Calculated properties

| Formula | Space group | Case | Theory | Remark | Defect formation energy [eV] |
|---|---|---|---|---|---|
| ordered HfSb0.5As0.25P0.25 | P-3m1, #164 | neutral As(P), 32-atom supercell, referenced to the pure elements | PBEsol | - | 0.79 |
| CaZnTeO5 | C2/c, #15 | neutral Zn(Te), 32-atom supercell, referenced to the pure elements | r²SCAN+D3(BJ) | doubtful: the cell isn't fully relaxed | 6.85 |